1. Sr₆Nb₂O₁₁ (#1), (011) facet: r2SCAN+rVV10 surface energy γ 1.17 J m⁻²
2. BaBi₂O₄ (#12): HSE06+D3 aa component of the lattice thermal conductivity tensor at 300 K (phonon Boltzmann equation, DFT-HSE06) 1.19 W m-1 K-1, κL along b at 300 K (BTE, HSE06) 5.53 W m-1 K-1, c-axis lattice thermal conductivity at 300 K from the Boltzmann transport equation with HSE06 1.49 W m-1 K-1, relative contribution of four-phonon processes to the scattering of heat-carrying modes at 300 K, from the Boltzmann transport equation with HSE06 7.2 %, κL along the highest-κL direction (BTE, HSE06, 300 K) 5.53 W m-1 K-1, phonon MFP at 50% of cumulative κL at 300 K from the HSE06 Boltzmann transport equation 10.7 nm
3. stannite CuZn₂GaSe₄ (#121): AMSET without the carriers' screening of phonons (r2SCAN's bands fitted to HSE06's, with spin-orbit coupling) POP share of the total hole scattering rate at 600 K (pure crystal) 97 %, ratio of the maximum p-type power factor along the best axis to the worst-axis power factor at the same carrier concentration (AMSET, 600 K) 1.0, maximum p-type power factor along the best axis at 600 K from AMSET 16.4 μW/(cm K²), p-type conductivity at p = 10¹⁹ cm⁻³ and 600 K (AMSET) 25 S/cm, μh (p = 10¹⁹ cm⁻³, 600 K, AMSET) 15 cm²/(V s)
4. La₃Pd₂In₃ (#189), (202̄1) facet: DFT-r2SCAN surface energy γ 0.89 J m⁻²